CaF6Sr2 in Immm, 15 GPa; PBEsol; longest F bond length in the first coordination shell 2.870 Å; volumetric strain -13.15 %